First-principles data

CdTe (cadmium telluride) | HSE06 | theoretical energy gap 1.57 eV; vs lab value: band gap = 1.45 eV (bulk)
PbB2Se4 (I422, tetragonal) | a calculation of effective masses (r2SCAN on HSE06's structure, without spin-orbit coupling) | energy separation to the next band at the valence band maximum 0.50 eV
rhombohedral calcium uranate | an independent-particle absorption spectrum (r2SCAN, shifted to HSE06's gap) | maximum theoretical power conversion efficiency (PCE) of a solar absorber layer 50 nm thick 0.0 % | theoretical absorption onset relative to the band gap 0.33 eV
Th3In (Pm-3m, cubic) | r2SCAN, for the best-conducting or the mean polarisation | lowest plasmon energy for the most conductive or the average polarisation 12.11 eV
Hg4ZnSe5 (R3m, rhombohedral) | r²SCAN | formation energy -0.35 eV/atom
YCu2ScTe4 (P2/m, monoclinic) | r2SCAN+rVV10 | net magnetization 0.00 μ_B/atom
La2Zn2O5 (Pnma, orthorhombic) | HSE06 | formation energy -2.57 eV/atom
MgAg6Cd (Pmm2) | r²SCAN | shear elastic modulus 27.4 GPa | modulus of elasticity in tension 74.9 GPa
ScNbRu2 (Fm-3m, cubic) | r²SCAN | ρ(300 K) for 8 nm × 8 nm wire (r2SCAN, SOC-corrected where applicable) 48.3 μΩ-cm | Drude relaxation time at 300 K (r2SCAN, with any spin-orbit correction) 69.3 fs | phonon contribution to the electrical resistivity at 77 K (Ziman formula) 1.00 μΩ-cm | plasma energy ħω_p calculated with r2SCAN, including any SOC shift 2.86 eV | (1/ρ)(dρ/dT) of the phonon-limited resistivity at 300 K in r2SCAN with any SOC correction 0.379 % per K | resistivity anisotropy ρ_max/ρ_min (r2SCAN, with any spin-orbit correction) 1.00
CsGaS3 (P21/c) | r2SCAN, of the electrons alone, at long wavelengths | birefringence Δn 0.224 | real part of the refractive index 1.924
AgC3N4H2 (Pna2_1, orthorhombic) | r²SCAN | net magnetization 0.00 μ_B/atom
Rb6KO (C2/c) | r²SCAN | electrical resistivity at 300 K 14.9 μΩ-cm
ZnBe3Te4 (P-43m), carriers: holes | PBEsol, with HSE06's band energies | full-matrix-element hole mobility along the axis where it is largest 290 cm² V⁻¹ s⁻¹ | density-of-states-mass-weighted hole mobility 170 cm² V⁻¹ s⁻¹ | hole momentum relaxation time 72 fs | thermopower magnitude at a hole density of 10¹⁸ cm⁻³ from the same model 400 μV K⁻¹ | relative contribution of acoustic modes to the resistivity of holes, to the nearest 5% 20 % | HSE06 valence-band density-of-states mass 0.69 mₑ
CsAsCl4 (P2_1/c, monoclinic) | HSE06 | theoretical energy gap 4.49 eV
cubic spinel zinc indate, temperature: 300, mass of: In, mass: 27.0 | Boltzmann equation in r2SCAN, with In's mass set to 27 | average lattice thermal conductivity at 300 K (BTE, r2SCAN) with the atomic mass of one element changed 19.02 W/mK | lattice thermal conductivity along the most conductive direction at 300 K (BTE, r2SCAN, atomic mass of one element changed) 19.02 W/mK | minimum over directions of the lattice thermal conductivity κ_l at 300 K from r2SCAN Boltzmann transport with mass substitution on one element 19.02 W/mK | lattice thermal conductivity anisotropy κ_max/κ_min at 300 K with one element's mass changed (BTE, r2SCAN) 1.00 | orientationally averaged lattice thermal conductivity κ_l at 300 K with monoisotopic elements and mass substitution on one species (Peierls–Boltzmann equation, r2SCAN) 19.28 W/mK | mean relative phonon linewidth at 300 K (BTE, r2SCAN, one element's mass changed) 1.52 %
xanthiosite (Ni3(AsO4)2) (P21/c), gap: own, wavelength: 589, thickness: 50 | r2SCAN+U with independent particles and r2SCAN+U's gap, where absorption reaches 1 per μm (remark: 0.67 eV above the gap) | photon energy at which the absorption coefficient reaches 1 μm⁻¹ 3.90 eV
Ba2N (dibarium nitride) (R-3m, rhombohedral) | r2SCAN with the coupling to phonons | Sommerfeld constant γ from r2SCAN 7.28 mJ/(mol K²)
Sn3GeO8 (P3_221, trigonal) | MPB, on r2SCAN with the gap of HSE06 | lower wavelength bound of a waveguide's anomalous-dispersion regime 832 nm
scheelite-type zirconium silicate, (105) surface | r2SCAN+rVV10 | γ_surf 1.77 J m⁻²
Ga2TeSe2 (I41md) | strained cells' levels (r2SCAN, without spin-orbit coupling) | deformation potential E_def of the valence band 1.4 eV
CuGaCl4 (P-42c, tetragonal) | DD-r2SCANH with spin-orbit coupling | theoretical energy gap 5.30 eV
Pr2Co15Al2 (R-3m, rhombohedral) | r²SCAN | shear elastic modulus 51 GPa | modulus of elasticity in tension 138 GPa
ScV2O6 (P21/c) | r2SCAN+U | V/N 10.1 Å³ per atom
MgHgZn2Te4 (I-42m) | r2SCAN+rVV10 | formation energy -0.55 eV/atom
AgZnGaTe3 (Cm, monoclinic) | r²SCAN | shear elastic modulus 20 GPa | modulus of elasticity in tension 52 GPa
La3AlO (Pm-3m, cubic) | r2SCAN, from the optical spectrum | ħω_p (Drude) 3.86 eV
SrWN3 (C2/m, monoclinic), (111) surface | r²SCAN | ionisation energy 4.22 eV
EuMoO4 (I41/a) | r2SCANh | theoretical smallest direct gap 0.68 eV | theoretical band gap including spin-orbit coupling 0.62 eV | density 6.10 g/cc | energy relative to competing phases -93 meV atom⁻¹
Ta5W (C2/m, monoclinic) | Eliashberg theory (on r2SCAN's linear response, with PBEsol's spin-orbit correction) | γ (r2SCAN, with SOC correction if any) 25.44 mJ/(mol K²) | superconducting transition temperature from anisotropic Eliashberg theory in r2SCAN, including any correction for spin-orbit coupling 4.3 K | electron-phonon coupling parameter λ_el-ph 0.72 | isotropic Migdal–Eliashberg critical temperature 4.1 K | spread of the SC gap Δ(k) over the FS (r2SCAN, incl. any SOC correction) 36 % | London penetration depth λ_L in the clean limit 38 nm
NiTeO4 (P21/c) | Boltzmann equation in r2SCAN (remark: without scattering by spins) | highest-to-lowest directional ratio of lattice thermal conductivity κ_l at 300 K obtained by solving the BTE with r2SCAN force constants 1.62 | minimum principal component of κ_ph(300 K) from the BTE at the r²SCAN level 15.61 W/mK | directionally averaged lattice contribution to the thermal conductivity at 300 K (DFT, r2SCAN) 19.04 W/mK
BaTiOF4 (Pbcm, orthorhombic) | HSE06 | formation energy -3.77 eV/atom
Ta2Pd (Fmmm, orthorhombic), (117) surface | r²SCAN | γ_surf 2.46 J m⁻²